Computed values

At the ωB97M-V/C-PCM//B3LYP-D4 level, the aqueous cleavage of the Si-H bond of Si(OSiH3)2(SiH3)-H (a cluster model of silicon's native oxide) by water (helped by H3PO4) (3 further explicit waters, etchant at 1 mol/L, an alternative to the lowest path found, associative path) (remark: this method missed its lab check) shows an activation free energy at 25 °C (largest rise from the reactants or any earlier minimum) of 109.2 kJ/mol.

At the LC-ωPBE-D3(BJ)/SMD//B3LYP-D4 level, the aqueous cleavage of the Si-N bond of Si(NH2)3-NH2 (a cluster model of silicon nitride) by HF with H3PO4 (3 further explicit waters, etchant at 1 mol/L, its parts already together, associative path) (remark: this method missed its lab check; another of the molecules may react from a side branch more easily; ωB97M-V's Si-N barriers are far below those from measured etch rates) shows an effective activation Gibbs energy at 25 °C (maximum rise above the lowest preceding minimum, reactants and off-path minima included) of 41.5 kJ/mol and a log10(k_Eyring/s⁻¹) per bond at 25 °C with 1 mol/L pre-associated etchant of 5.5.

According to r2SCAN-D4/SMD//B3LYP-D4, the HF/HCl-driven aqueous cleavage of the Si-N bond in the SiO_xN_y model cluster Si(OSiH3)2(NH2)-NHSiH3 (3 additional explicit water molecules, 1 M preassociated etchant, alternative associative pathway, not the lowest path found) (remark: this method missed its lab check; ωB97M-V's Si-N barriers are far below those from measured etch rates) has an activation free energy at 25 °C (largest rise from the reactants or any earlier minimum) of 51.7 kJ/mol.

According to ωB97M-V/C-PCM//B3LYP-D4, neutral hydrolysis of the Si-O bond of Si(CF3)(OH)2-OSiH3 in water (cluster model of a low-k film or silane monolayer) (associative mechanism, in pure water, 3 extra water molecules treated explicitly) (remark: this method missed its lab check) has an activation free energy at 25 °C (largest rise from the reactants or any earlier minimum) of 50.7 kJ/mol and a per-bond log10 TST rate (rate in s⁻¹) in water alone at T = 25 °C of 3.9.

At the LC-ωPBE-D3(BJ)/SMD//B3LYP-D4 level, the aqueous cleavage of the In-O bond of In(OH)2(H2O)-OSn(OH)3 (a cluster model of an oxide of In, Ga, Zn or Sn, such as IGZO or ITO) by H2O2 (keeping its O-O bond) (microsolvated by 3 additional H2O, etchant at 1 M, associative route (new group binds the metal first), not the lowest identified) (remark: this method missed its lab check; the metal has fewer neighbors than in many solids, so may react far more easily than its film; the metal may hold too few waters; ωB97M-V's barriers on metals are below measured ones; forms with a further bridge, which can be much lower, were left out) shows an activation free energy at 25 °C (largest rise from the reactants or any earlier minimum) of 58.6 kJ/mol.

At the LC-ωPBE-D3(BJ)/SMD//B3LYP-D4 level, the aqueous cleavage of the Si-O bond of Si(OSiH3)(OH)F-OSiH3 (a cluster model of SiO2) by HF2⁻ with NH4⁺ (3 further explicit waters, etchant at 1 mol/L, its parts already together, associative path) (remark: this method missed its lab check) shows an activation free energy at 25 °C (largest rise from the reactants or any earlier minimum) of 46.0 kJ/mol and a log10(k_Eyring/s⁻¹) per bond at 25 °C with 1 mol/L pre-associated etchant of 4.7.

At the LC-ωPBE-D3(BJ)/SMD//B3LYP-D4 level, the aqueous cleavage of the Si-O bond of Si(OH)3-OSi(OH)2F (a cluster model of SiO2) by H3PO4 (3 further explicit waters, etchant at 1 mol/L, an alternative to the lowest path found, associative path) (remark: this method missed its lab check) shows an activation free energy at 25 °C (largest rise from the reactants or any earlier minimum) of 74.7 kJ/mol.

According to PBE0-D3(BJ)/SMD//B3LYP-D4, the aqueous-phase HF2⁻ + Si(OH)3-SiH2CH3 step cleaving the Si-Si bond (cluster representation of carbon-doped silicon) (3 additional explicit water molecules, 1 M etchant, associative pathway, not the lowest path found) (remark: this method missed its lab check) has an activation free energy at 25 °C (largest rise from the reactants or any earlier minimum) of 88.6 kJ/mol.

At the r2SCAN-D4/SMD//B3LYP-D4 level, hydrolysis of the Si–N bond in the silicon nitride cluster model SiF3-NHSi(OH)3 by water in aqueous solution (associative mechanism, in pure water, 3 extra water molecules treated explicitly) (remark: this method missed its lab check; ωB97M-V's Si-N barriers are far below those from measured etch rates) shows an activation free energy at 25 °C (largest rise from the reactants or any earlier minimum) of 16.2 kJ/mol and a per-bond log10 TST rate (rate in s⁻¹) in water alone at T = 25 °C of 9.9.

According to r2SCAN-D4/SMD//B3LYP-D4, the aqueous cleavage of the Si-Si bond of Si(SiH3)2F-SiH3 (a cluster model of silicon) by OH⁻ with N(CH3)4⁺ (3 further explicit waters, etchant at 1 mol/L, its parts already together, associative path) (remark: this method missed its lab check) has an activation free energy at 25 °C (largest rise from the reactants or any earlier minimum) of 24.2 kJ/mol and a log10(k_Eyring/s⁻¹) per bond at 25 °C with 1 mol/L pre-associated etchant of 8.5.

At the ωB97M-V/SMD//B3LYP-D4 level, the aqueous cleavage of the Ge-O bond of Ge(OH)3-OH by OH⁻ (3 further explicit waters, etchant at 1 mol/L, associative path) (remark: this method missed its lab check) shows an activation free energy at 25 °C (largest rise from the reactants or any earlier minimum) of 43.4 kJ/mol, a log10 of the reaction rate per bond in 1/s from the Eyring equation at 25 °C with 1 M etchant of 5.2 and a log10 of the dilute-limit bimolecular TST rate constant per bond in M⁻¹ s⁻¹ at 25 °C of 8.0.

According to ωB97M-V/SMD//B3LYP-D4, the aqueous cleavage of the Si-C bond of Si(OH)3-CH3 (a cluster model of a low-k organosilicate) by water (4 further explicit waters, in pure water, direct path with no adduct) (remark: this method missed its lab check) has an activation free energy at 25 °C (largest rise from the reactants or any earlier minimum) of 207.3 kJ/mol and a per-bond log10 TST rate (rate in s⁻¹) in water alone at T = 25 °C of -23.5.

At the ωB97M-V/SMD//B3LYP-D4 level, the O-O-bond-conserving cleavage of the Si-N bond of Si(NH2)2(OH)-N(SiH3)2 by anionic HO2⁻ in water (cluster model of silicon nitride) (explicit solvation by 3 further H2O, 1 mol dm⁻³ etchant, by an associative mechanism) (remark: this method missed its lab check; ωB97M-V's Si-N barriers are far below those from measured etch rates) shows an activation free energy at 25 °C (largest rise from the reactants or any earlier minimum) of 56.0 kJ/mol, a log10 of the reaction rate per bond in 1/s from the Eyring equation at 25 °C with 1 M etchant of 3.0 and a log10 of the dilute-limit bimolecular TST rate constant per bond in M⁻¹ s⁻¹ at 25 °C of 3.0.

At the r2SCAN-D4/SMD//B3LYP-D4 level, the aqueous cleavage of the Ge-Si bond of GeH(SiH3)(OH)-SiH3 (a cluster model of SiGe) by HF with H3O⁺ (3 further explicit waters, etchant at 1 mol/L, its parts already together, direct path with no adduct) (remark: this method missed its lab check; ωB97M-V's barriers for Ge and SiGe are far above those from measured etch rates) shows an activation free energy at 25 °C (largest rise from the reactants or any earlier minimum) of 152.3 kJ/mol and a log10(k_Eyring/s⁻¹) per bond at 25 °C with 1 mol/L pre-associated etchant of -13.9.

At the ωB97M-V/C-PCM//B3LYP-D4 level, the aqueous cleavage of the Si-O bond of Si(OH)2F-OSi(OH)3 (a cluster model of SiO2) by HF2⁻ (1 further explicit water, etchant at 1 mol/L, associative path) (remark: this method missed its lab check; with so few waters the barrier may be far off) shows an activation free energy at 25 °C (largest rise from the reactants or any earlier minimum) of 40.1 kJ/mol and a log10 of the reaction rate per bond in 1/s from the Eyring equation at 25 °C with 1 M etchant of 5.8.

According to ωB97M-V/C-PCM//B3LYP-D4, the aqueous cleavage of the Ti-N bond of Ti(NH2)3-NHTi(NH2)3 (a cluster model of a nitrogen-rich nitride of Ti) by H3PO4 (3 further explicit waters, etchant at 1 mol/L, a path on which the metal first binds the new group) (remark: this method missed its lab check; the metal has fewer neighbors than in many solids, so may react far more easily than its film; the metal may hold too few waters; ωB97M-V's barriers on metals are below measured ones; forms with a further bridge, which can be much lower, were left out) has an activation free energy at 25 °C (largest rise from the reactants or any earlier minimum) of 48.0 kJ/mol and a log10 of the reaction rate per bond in 1/s from the Eyring equation at 25 °C with 1 M etchant of 4.4.